Computed values

With RPBE, we obtain for a 4-atom Au cluster on bare TiN(100) (lowest form found, unreacted with the surface) (remark: the same calculation in r2SCAN+rVV10 missed its lab check; a larger cell may hold a lower, longer shape) a binding energy per atom relative to isolated adatoms (positive = bound) of 0.09 eV, an E_(N−1) + E_1 − E_N (adsorbed clusters and isolated adatom) of 0.42 eV, an energy per metal atom referenced to the bulk phase of the metal of 0.30 eV, an E_b = (E_slab + n E_atom − E_cluster/slab)/n of 2.15 eV and a ΔE of fission into supported clusters of size 2 and 2 of 0.81 eV.

Calculations on a 6-atom Co cluster on CH3-terminated Si(111), with one CH3 per top-layer Si atom (lowest form found, unreacted with the surface) with r2SCAN+rVV10 (remark: this method missed its lab check; an atom lies within the surface; includes the cost of raising sunken adatoms to the surface; a larger cell may hold a lower, longer shape; rests on an intact structure that is metastable against reacting with the surface) yield a binding energy per atom relative to isolated adatoms (positive = bound) of -0.59 eV.

With PBEsol, we obtain for Pt_2 cluster on monolayer MoS2 (lowest form found, unreacted with the surface) (remark: the same calculation in r2SCAN+rVV10 missed its lab check) a binding energy per atom relative to isolated adatoms (positive = bound) of 0.16 eV, an E_(N−1) + E_1 − E_N (adsorbed clusters and isolated adatom) of 0.32 eV and an energy per metal atom referenced to the bulk phase of the metal of 2.65 eV.

With r2SCAN+rVV10, we obtain for a 2-atom Pd cluster on α-cristobalite SiO2(101) with 4.9 single silanols per nm² (lowest form found, unreacted with the surface) (remark: this method missed its lab check) a binding energy per atom relative to isolated adatoms (positive = bound) of 0.26 eV, an E_(N−1) + E_1 − E_N (adsorbed clusters and isolated adatom) of 0.52 eV and an E_b = (E_slab + n E_atom − E_cluster/slab)/n of 1.72 eV.